DFT results

r2SCAN predicts that BaAgSn in P-6m2 has a volumetric mass density of 6.51 g/cm^3, an energy of cohesion of 3.26 eV per atom and an electronic density of states at the Fermi level N(EF) of 0.23 per eV per atom.
r2SCAN+U predicts that Na13Ni7O20 in P2/m has a volumetric mass density of 4.29 g/cm^3 and an E_compound − E_competing phases of 33 meV atom⁻¹.